First-principles data

[hybrid DFT (HSE06)] Al₄RhY₂Ge₂ [I4/mmm], (100) face, 4.2 Å film: E_vac − E_F = 3.86 eV